DFT results

Formula	System	Method	Remark	Binding energy Eb of the gallium 2p3/2 level with respect to the vacuum level of the surface without adsorbates (calibrated to one measured line) [eV]
bare GaN(10-10)	surface Ga atom (bonded to 3 N, and to N of the adsorbate; 0.1 Å below the adsorbate-free surface's top heavy atom; one of 2 alike) beside reacted SiH(NMe2)3 (split into C4H13N2Si (on Ga and N) and C2H6N (on Ga)), coverage 1.01 per nm²	r²SCAN ΔSCF on r²SCAN+rVV10 geometries	its lab check passed, but had no case like this; its calibration, in a metal, may not carry over; other products may be lower	1121.73
(010) β-Ga2O3 hydroxylated to 5.8 bridging and 5.8 terminal OH/nm²	surface Ga atom (bonded to 5 O, and to Cl of the adsorbate; 1.8 Å below the adsorbate-free surface's top heavy atom) beside the adsorbed product of the step O-H* + AlCl3 → O-AlCl2* + HCl, at a coverage of 0.73/nm²	HSE06 ΔSCF on r²SCAN+rVV10 geometries	its lab check passed, but had no case like this; its calibration, in a metal, may not carry over; the product may have lower forms	1122.73
(101) surface of α-cristobalite SiO2 with a single-silanol density of 4.9 nm⁻²	Ga atom (in C2H4Ga; bonded to 2 C, and to 2 O of the surface) of the adsorbed product of the step O-GaEt2* → O-Ga(CH2CH2)* + C2H6 (earlier: GaEt3 binds at O-H and loses Et as C2H6), at a coverage of 0.61/nm²	r²SCAN ΔSCF on r²SCAN+rVV10 geometries	its lab check passed, but had no case like this; its calibration, in a metal, may not carry over; the product may have lower forms	1123.14